We ran LC-ωPBE-D3(BJ)/SMD//B3LYP-D4 on the aqueous cleavage of the Si-Cl bond of SiH3-Cl by acid hydrolysis with H3O⁺ (3 further explicit waters, etchant at 1 mol/L, associative path) (remark: this method missed its lab check; the change with temperature is unreliable; probably too high, as the hydronium must stay beside the bond) and found that its common logarithm of the transition-state theory (TST) rate per bond per second in 1 molar etchant at 80 °C is 1.5 and its common logarithm of the transition-state theory (TST) rate per bond per second in 1 molar etchant at 160 °C is 2.0.

We ran rev-vdW-DF2 with spin-orbit coupling on a parallel bilayer of WS2 on MoS2 in AbA BcB stacking (sites lettered from the bottom, anions in capitals, strained to a common lattice, doped by two symmetric gates, carriers at 300 K, atoms held fixed, steps are vacuum above minus below, each extrapolated to the plane midway between the outermost atoms) (remark: the same calculation in r2SCAN+rVV10 missed its lab check) and found that its step in electrostatic potential with 3×10¹³ excess electrons per cm² is 107.1 mV.

When the gas-phase abstraction Ru(CH2CHCHCH2)(PhEt) + OH → Ru(cyclo[C(CHCH3)CHCHCHCHCH])(CH2CHCHCH2) + H2O (PhEt: ethylbenzene) is calculated with r2SCAN-D4//ωB97X-D3(BJ) (remark: the same calculation in ωB97M-V missed its lab check on activation energies), the enthalpy of activation at 298 K (doublet pathway, from separated reactants) is -89.9 kJ mol⁻¹.

We ran B2GP-PLYP-D3(BJ)//ωB97X-D3(BJ) on the gas-phase dissociative ionization e⁻ + TiBr → Ti + Br⁺ + 2 e⁻ (remark: not checked against measurements; includes a large, rough spin-orbit shift; a ground state's spin is unsure) and found that its thermodynamic energy threshold E<sub>thr</sub> at 0 K is 15.33 eV.

We ran LDA on r2SCAN+rVV10 geometries on an unsupported 8-cation-layer Hf<sub>0.5</sub>Zr<sub>0.5</sub>O<sub>2</sub> (-101) slab cleaved from the monoclinic P21/c phase (cations ordered in alternating Hf and Zr planes, 1 H<sub>2</sub>O per surface, in-plane cell area 35 Å²) (remark: not checked against measurements) and found that its E − E<sub>ref</sub> (ref.: bulk monoclinic P21/c with isolated H<sub>2</sub>O at 0 K) is 208.8 meV per cation.

When a Cl atom (in CH3Cl2Si; bonded to Si) of reacted SiMeCl3 (split into CH3Cl2Si (on Ni and Si) and Cl (on Si)) on bare (010) surface of NiSi (space group Pnma, b < a and b < c) (coverage = 0.89/nm2) is calculated with RPBE ΔSCF on r2SCAN+rVV10 geometries (remark: its lab check passed, but had no case like this; the thin slab distorts; the surface is metastable, as it has a lower form; other products may be lower), the Cl 2p3/2 core-electron binding energy (CEBE) from E<sub>F</sub> on a scale anchored to one measured line is 199.48 eV.

We ran ωB97M-V//ωB97X-D3(BJ) on gaseous Hf(OMe)4(NHMe2) (name: (dimethylamine)tetramethoxohafnium) and found that its proportion of O 2p character in the vertically ionised molecular orbital is 79 %, its proportion of H 1s character in the vertically ionised molecular orbital is 14 %, its proportion of C 2p character in the vertically ionised molecular orbital is 5 % and its root-mean-square (RMS) radius of the orbital from which the electron is removed in vertical ionization is 2.4 Å.

We ran CCSD(T)//PBE0-D3(BJ) on the gas-phase reaction TaCl3(NMe2)2 → TaCl2(NMe2)2 + Cl and found that its bond dissociation enthalpy at 298 K is 372.2 kJ mol⁻¹.

We ran r2SCAN on cubic Al (Fm-3m) (compression ∥ [110], all other σ<sub>ij</sub> = 0) and found that its compressive Cauchy stress at a compressive strain of 12% is 29.9 GPa.

When an O atom (bonded to 3 In at 2.08 to 2.14 Å) in amorphous In-Ga-Zn-O (In:Ga:Zn = 5:1:6) (defect-free, melt-quenched sample 3) is calculated with HSE06 on r2SCAN geometries (remark: such values missed their lab check; a learned potential made the glass), the C_Q(¹⁷O) is 3.85 MHz.

When the etch step *AlCl + HCl(g) → *AlCl-Cl + H (on 1 N) (HCl splitting its H-Cl bond; once the site has reacted with 1 HCl) on AlN(10-10) (clean surface) (0.93 nm² surface cell) is calculated with r2SCAN+rVV10 (remark: the saddle covers only a later part of the step), the Al-Cl distance at the transition state (a bond that the reaction forms) is 2.53 Å and the scissile Cl–H bond length in the transition structure is 2.95 Å.

We ran r2SCAN+rVV10 on Y-doped layered hexagonal AlN (41.7% of cation sites, layers held flat) (fully relaxed Al<sub>28</sub>Y<sub>20</sub>N<sub>48</sub> supercell, one special quasi-random structure) and found that its cell volume divided by the number of cation sites is 25.74 Å³ and its c/a ratio is 1.287.

We ran PBEsol on N-vacancy-assisted migration of N-site As in beta-Si<sub>3</sub>N<sub>4</sub> (path: the lowest for long-range travel along one line, charge +1) (remark: not checked against measurements) and found that its migration energy ΔE<sub>m</sub> is 4.51 eV, its pressure derivative of the migration barrier, dE_m/dP is 2.2 Å³, its slope of migration energy vs. tensile biaxial strain in the (001) plane is -32 meV/%, its lowest (signed) strain coefficient of the migration energy among orientations, under uniaxial tension along [100] is -140 meV/% and its max. dE_m/dε over orientations (uniaxial stress ∥ [100], tensile ε > 0) is 77 meV/%.

When an isolated pair of neutral Pd and Hf atoms (lowest electronic state found, head-on collision, by centre-of-mass energy) is calculated with scalar-relativistic LDA (remark: not checked against measurements), the minimum approach distance at an energy of 300 eV is 0.940 Å, the minimum approach distance at an energy of 1000 eV is 0.716 Å and the minimum approach distance at an energy of 3000 eV is 0.529 Å.

We ran transition-state theory on ωB97M-V//r2SCAN+rVV10 with a CCSD(T) cluster correction on the etch step (*Si)2(*SiH)SiH + HF(g) + H2O(g) → (*Si)(*SiH)SiHF + *SiH + H2O(g) (HF breaking the Si-Si back bond, with H2O as the proton's relay) on (2×1)-reconstructed Si(100) carrying one H on every dimer atom (1.18 nm² surface cell) (remark: r2SCAN+rVV10 missed its lab check on barriers) and found that its base-10 logarithm of the forward rate constant in s⁻¹ at 25 °C, with the adsorbed state as the initial state is -19.2, its base-10 logarithm of the forward rate constant in s⁻¹ at 250 °C, with the adsorbed state as the initial state is -6.3 and its base-10 logarithm of the forward rate constant in s⁻¹ at 600 °C, with the adsorbed state as the initial state is 0.5.

When Ir(111) with one top-layer Ir atom replaced by In is calculated with rev-vdW-DF2, the In height above the topmost atoms of the clean surface is 0.60 Å, the In off-centering distance is 0.60 Å, the nearest-neighbor In–Ir distance is 2.85 Å, the partial charge on In from Bader analysis is 0.69 e and the largest host-lattice atomic displacement u<sub>max</sub> is 0.05 Å.

We ran r2SCAN+rVV10 on a free-standing (101) film of 8 cation layers cut from polar orthorhombic (Pca21) HfO2 (polar axis c, with 1 × (Cl⁻ added on the positive face and H⁺ added on the negative face) per 36 Å² cell) (remark: not checked against measurements; sensitive to the arrangement of H) and found that its vacuum-level shift on going from the negatively to the positively polarised face is 1.37 eV and its change in ionization potential relative to the bare film (from the bulk VBM, averaged over both surfaces) is 0.03 eV.

We ran LAK on D022 VNi3 (I4/mmm) (r2SCAN structure) and found that its ρ₀λ product along a (constant mean free path approximation) is 13.0 ×10⁻¹⁶ Ω m², its ρ₀λ product along c (constant mean free path approximation) is 11.3 ×10⁻¹⁶ Ω m² and its ρ<sub>0λ</sub> from the directionally averaged conductivity in the constant-mean-free-path approximation is 12.4 ×10⁻¹⁶ Ω m².

We ran HSE06 on r2SCAN+rVV10 geometries on an unsupported 8-cation-layer (101) slab cleaved from ferroelectric o-ZrO<sub>2</sub> (Pca21) (polar c axis, +3% in-plane biaxial strain, 1 OH⁻ on the P+ face and 1 H⁺ on the P− face per 39 Å²) (remark: not checked against measurements) and found that its surface energy (mean of both faces, relative to the equally strained crystal and free H2O at 0 K) is 1.1 J/m^2, its energy relative to the bulk monoclinic (P21/c) phase without strain and free H2O at 0 K is 461.2 meV per cation, its bulk energy change from the unstrained monoclinic (P21/c) phase to the parent crystal at the slab's strain is 126.2 meV per cation and its ΔE per surface charge pair added by H<sub>2</sub>O uptake, vs. the bare slab (negative if favorable) is -2.033 eV.

When HI* → H* + I* dissociation on Si-terminated RhSi(011) (MnP type, axes b < a < c) is calculated with optB88-vdW//rev-vdW-DF2 (remark: not checked against measurements), the energy of reaction with all species adsorbed separately is -1.28 eV.

When the first intermediate in the aqueous cleavage of the Ga-N bond of Ga(OH)2(H2O)-NHGa(OH)2(H2O) (a cluster model of GaN) by two HF (3 further explicit waters, etchant at 1 mol/L, its parts already together, a path on which the metal first binds the new group; at this point: with the bond whole and a new group other than water on the metal) is calculated with ωB97M-V/SMD//B3LYP-D4, the Wiberg index of the scissile Ga–N bond to the leaving group is 0.55, the central Ga atomic charge (IAO) is 1.43 e, the IAO charge on the leaving N is -0.96 e and the Wiberg bond order of the new Ga–F bond is 0.59.

When gas-phase HF homolysis to F and H is calculated with ωB97M-V//ωB97X-D3(BJ) (remark: not checked against measurements), the ΔE<sub>diss</sub>(0 K) is 5.75 eV.

When the P21/c monoclinic phase of ZrO<sub>2</sub> with La dopants at 6.25% of cation sites and charge-neutralizing O vacancies at 1.56% of sites (coherent with the (111) plane of the polar phase at +3% biaxial strain, in its own most stable orientation, one SQS supercell (Zr<sub>30</sub>La<sub>2</sub>O<sub>63</sub>)) is calculated with PBEsol (remark: not checked against measurements), the average clamped static dielectric constant is 23.2, the out-of-plane static permittivity at fixed strain, long axis about 55° and twofold axis about 55° from the film normal, with the normal inside the obtuse monoclinic angle is 22.9, the ε<sub>∞</sub> (mean) is 5.40, the lowest principal clamped static permittivity ε^S is 19.3, the median principal value of the static relative permittivity tensor, constant strain is 23.9 and the largest principal static dielectric constant at fixed strain is 26.4.

When the aqueous cleavage of the Si-Ge bond of Si(OSiH3)2(GeH3)-GeH3 (a cluster model of SiGe under its native oxide) by water (model with 3 extra explicit waters, reacting directly in pure water without forming an adduct) is calculated with r2SCAN-D4/SMD//B3LYP-D4 (remark: this method missed its lab check; the change with temperature is unreliable; ωB97M-V's barriers for Ge and SiGe are far above those from measured etch rates), the log10 of the pseudo-first-order Eyring rate constant per bond in s⁻¹ at 80 °C in pure water is 1.2 and the log10 of the pseudo-first-order Eyring rate constant per bond in s⁻¹ at 160 °C in pure water is 1.8.